DFT results

[transition-state theory on optB88-vdW//r²SCAN+rVV10 (no better than guessing on published processes)] bare Cu(111) versus α-cristobalite SiO2(101) with 4.9 NH2 per nm², initial uptake of HfCl4 with no inhibitor, precursor at 10 Pa (remark: r2SCAN+rVV10 missed its lab check on sticking probabilities; first steps on ideal surfaces, not a film's selectivity; the limits are for a further step that takes 1 s or no time; the slab has a lower form; this approach missed its lab check on selectivity; uptake on aminated cristobalite may be too high): lower limit of log10 of the uptake rate on Cu(111) over that on aminated cristobalite (150 °C) = -8.1, lower limit of log10 of the uptake rate on Cu(111) over that on aminated cristobalite (250 °C) = -9.6, lower limit of log10 of the uptake rate on Cu(111) over that on aminated cristobalite (350 °C) = -8.5, upper limit of log10 of the uptake rate on Cu(111) over that on aminated cristobalite (150 °C) = 0.0, upper limit of log10 of the uptake rate on Cu(111) over that on aminated cristobalite (250 °C) = 1.3, upper limit of log10 of the uptake rate on Cu(111) over that on aminated cristobalite (350 °C) = 2